Computed values

SevenNet-l3i5+D3(BJ) (machine-learned potential) gives ZrAg3LiSe4 (space group P-43m) a G_VRH of 10.80 GPa, a Young's modulus (Voigt–Reuss–Hill average) of 29.28 GPa, an elastic constant C11 of 52.95 GPa, an elastic constant C12 of 23.92 GPa, an elastic constant C44 of 8.85 GPa and a polycrystalline Poisson's ratio ν (Hill average) of 0.355.
PET-OMat-S (machine-learned potential) predicts that Ge7C9 (space group P3m1) has a G_VRH of 125.7 GPa, a Young's modulus (Voigt–Reuss–Hill average) of 299.2 GPa, an elastic constant C11 of 358.0 GPa, an elastic constant C12 of 92.39 GPa, an elastic constant C13 of 27.65 GPa and an elastic constant C33 of 439.0 GPa.
PET-MAD-S 1.6+D3(BJ) (machine-learned potential) gives CdMgSi2As4 (space group I-4) a G_VRH of 32.63 GPa, a Young's modulus (Voigt–Reuss–Hill average) of 83.75 GPa, an elastic constant C11 of 100.2 GPa, an elastic constant C12 of 48.39 GPa, an elastic constant C13 of 51.75 GPa and an elastic constant C33 of 79.04 GPa.
MACE-MPA-0 (machine-learned potential) predicts that NbLa2NaO6 (space group R3) has a G_VRH of 38.73 GPa, a Young's modulus (Voigt–Reuss–Hill average) of 95.36 GPa, an elastic constant C11 of 149.1 GPa, an elastic constant C12 of 65.93 GPa, an elastic constant C13 of 20.57 GPa and an elastic constant C33 of 72.89 GPa.
PET-OMAD-S (machine-learned potential) gives B3NP2 (space group Imm2) a G_VRH of 166.5 GPa, a Young's modulus (Voigt–Reuss–Hill average) of 391.7 GPa, a polycrystalline Poisson's ratio ν (Hill average) of 0.176, a H_V (empirical estimate) of 25.15 GPa, a speed of sound (longitudinal, polycrystalline) of 11.59 km s⁻¹ and a polycrystalline shear wave velocity of 7.268 km s⁻¹.
PBEsol gives BiCuCaTe3 (space group P2_1/m) a G_VRH of 13.51 GPa, a Young's modulus (Voigt–Reuss–Hill average) of 36.17 GPa, a polycrystalline Poisson's ratio ν (Hill average) of 0.339, a speed of sound (longitudinal, polycrystalline) of 2.899 km s⁻¹ and a polycrystalline shear wave velocity of 1.432 km s⁻¹.
PET-MAD-S 1.6+D3(BJ) (machine-learned potential) predicts that SrGa2S4 (space group I422) has a G_VRH of 26.43 GPa, a Young's modulus (Voigt–Reuss–Hill average) of 65.54 GPa, an elastic constant C11 of 66.62 GPa, an elastic constant C12 of 25.69 GPa, an elastic constant C13 of 20.73 GPa and an elastic constant C33 of 120.3 GPa.
PET-MAD-S 1.6 (machine-learned potential) gives SnPb4Te5 (space group C2/m) a G_VRH of 20.36 GPa, a Young's modulus (Voigt–Reuss–Hill average) of 51.94 GPa, a polycrystalline Poisson's ratio ν (Hill average) of 0.275, a speed of sound (longitudinal, polycrystalline) of 2.939 km s⁻¹, a polycrystalline shear wave velocity of 1.637 km s⁻¹ and an elastic-constant Debye temperature T_D of 166.5 K.
PBEsol gives Y3LaCa3O9 (space group R3) a G_VRH of 37.70 GPa, a Young's modulus (Voigt–Reuss–Hill average) of 101.7 GPa, an elastic constant C11 of 195.6 GPa, an elastic constant C12 of 90.78 GPa and an elastic constant C13 of 57.40 GPa.
PBEsol+D3 gives K4H2ClBr (space group P2/m) a G_VRH of 8.34 GPa, a Young's modulus (Voigt–Reuss–Hill average) of 20.85 GPa, a polycrystalline Poisson's ratio ν (Hill average) of 0.249, a speed of sound (longitudinal, polycrystalline) of 3.469 km s⁻¹ and a polycrystalline shear wave velocity of 2.004 km s⁻¹.
PET-OMat-S (machine-learned potential) gives Ti4IrCu (space group P4/mmm) a G_VRH of 68.28 GPa, a Young's modulus (Voigt–Reuss–Hill average) of 176.5 GPa, an elastic constant C11 of 234.5 GPa, an elastic constant C12 of 92.23 GPa, an elastic constant C13 of 117.0 GPa and an elastic constant C33 of 165.8 GPa.
PET-MAD-S 1.6 (machine-learned potential) gives AlMo2Ru (space group Ama2) a G_VRH of 96.83 GPa, a Young's modulus (Voigt–Reuss–Hill average) of 250.7 GPa, a polycrystalline Poisson's ratio ν (Hill average) of 0.295, a speed of sound (longitudinal, polycrystalline) of 6.100 km s⁻¹, a polycrystalline shear wave velocity of 3.292 km s⁻¹ and an elastic-constant Debye temperature T_D of 444.9 K.
PET-MAD-S 1.6 (machine-learned potential) predicts that RbPtH2 (space group Cmcm) has a G_VRH of 12.82 GPa, a Young's modulus (Voigt–Reuss–Hill average) of 32.35 GPa, a polycrystalline Poisson's ratio ν (Hill average) of 0.262, a speed of sound (longitudinal, polycrystalline) of 2.635 km s⁻¹, a polycrystalline shear wave velocity of 1.497 km s⁻¹ and an elastic-constant Debye temperature T_D of 181.0 K.
MACE-MPA-0 (machine-learned potential) predicts that FeMn2CrSc2 (space group C2/m) has a G_VRH of 46.83 GPa, a Young's modulus (Voigt–Reuss–Hill average) of 124.0 GPa, a polycrystalline Poisson's ratio ν (Hill average) of 0.324, a speed of sound (longitudinal, polycrystalline) of 5.538 km s⁻¹, a polycrystalline shear wave velocity of 2.824 km s⁻¹ and an elastic-constant Debye temperature T_D of 386.3 K.
SevenNet-0 (machine-learned potential) gives Al3BSb2As2 (space group Amm2) a G_VRH of 26.73 GPa, a Young's modulus (Voigt–Reuss–Hill average) of 71.36 GPa, a highest Γ-point phonon frequency of the simulation cell of 560.1 1/cm, a formation energy referenced to the Amm2 phases of Al3BSb4 and Al3BAs4 of 0.156 meV atom⁻¹, a polycrystalline Poisson's ratio ν (Hill average) of 0.335 and a H_V (empirical estimate) of 4.036 GPa.
PET-OMat-S (machine-learned potential) predicts that B5N4P (space group Imm2) has a G_VRH of 279.2 GPa, a Young's modulus (Voigt–Reuss–Hill average) of 635.1 GPa, a polycrystalline Poisson's ratio ν (Hill average) of 0.137, a H_V (empirical estimate) of 42.17 GPa, a speed of sound (longitudinal, polycrystalline) of 14.04 km s⁻¹ and a polycrystalline shear wave velocity of 9.103 km s⁻¹.